{"formula": "AuGeAs", "sg": "C2, No. 5", "case": "at 300 K", "xc": "r2SCAN meta-GGA", "phonon frequency at 50% of cumulative κ_lat (grain size 100 nm) [cm-1]": 56, "phonon frequency at 90% of cumulative κ_lat (grain size 100 nm) [cm-1]": 111}
{"formula": "Mn2CrO4", "sg": "C2/c, No. 15", "case": "at 300 K", "xc": "r2SCAN+U", "phonon frequency at 50% of cumulative κ_lat (grain size 100 nm) [cm-1]": 100, "phonon frequency at 90% of cumulative κ_lat (grain size 100 nm) [cm-1]": 255}